First-principles data

With HSE06 hybrid DFT, we obtain for galena (lead sulfide) a calculated minimum direct band gap of 0.87 eV. Measurements on PbS (Fm-3m) find a smallest direct gap of 0.41 eV (rocksalt, 300 K, direct).
With Boltzmann transport with scattering in proportion to the density of states (r2SCAN's bands fitted to HSE06's, with spin-orbit coupling), we obtain for MgCuAs (I-4c2) (temperature: 600, bands: hse06, doping: 21) a S (n-type, 10²¹ cm⁻³, 600 K, 1/τ ∝ DOS) of -20 μV/K and a thermoelectric power for 10²¹ holes/cm³ at 600 K assuming a relaxation time inversely proportional to the density of states of 72 μV/K.
With r2SCAN meta-GGA, we obtain for La₆TeO₁₂ (R-3) a ρ of 6.23 g/cm³, a decomposition energy (negative if stable) of -34 meV per atom and a cohesive energy Ec of 6.43 eV per atom.
With Boltzmann equation in r2SCAN+U, with Al's mass set to 52, we obtain for AlCr(BO₃)₂ (R-3) (temperature: 300, grain: 20, mass of: Al, mass: 52.0) (remark: without scattering by spins) a lattice thermal conductivity along the b axis at 300 K (BTE, r2SCAN+U) with the atomic mass of one element modified of 36.36 W m-1 K-1, a phonon thermal conductivity in the c direction at 300 K from the BTE with r2SCAN+U force constants and an artificial mass for one element of 31.83 W m-1 K-1 and a directionally averaged κL (300 K, 20 nm grains, r²SCAN+U phonon BTE, one element's mass modified) of 10.56 W m-1 K-1.
Calculations on IrAlSi₆ (R-3m) with r2SCAN meta-GGA yield a B0 of 107 GPa.
With r2SCAN meta-GGA, we obtain for CaAlSi₄ (R-3m) a ρ of 2.37 g/cm³, a decomposition energy (negative if stable) of 53 meV per atom, a cohesive energy Ec of 4.26 eV per atom and a N(EF) of 0.05 per eV per atom.
With r2SCAN meta-GGA, we obtain for Ag₃Au₂In (P-3m1) (remark: with spin-orbit coupling) a decomposition energy (negative if stable) of 43 meV per atom.
With r2SCAN+rVV10, from the optical spectrum, we obtain for Ba₁₆NiZn₂Si₂₉ (Pmm2) (wavelength: 633, thickness: 10) a ħω_p (Drude) of 2.79 eV.